Crystal; Symmetry; Case; Theory; Result
hexagonal W₂MoSe₆; P6̄m2, hexagonal; at a pressure of 0.5 GPa; mTASK; theoretical min. direct gap 1.413 eV
AcInOTe2; P4/nmm; -; r²SCAN; conduction-band effective mass 0.90 m0
tetragonal Y₃Ta₂N₅O₂; I4/mmm, tetragonal; -; PET-OMAD-S (machine-learned potential); atomic volume 13 A^3/atom
Pd2CuGa; P4/mmm; -; WC; lowest optical phonon frequency at Γ (imaginary shown as negative) 113.2 cm-1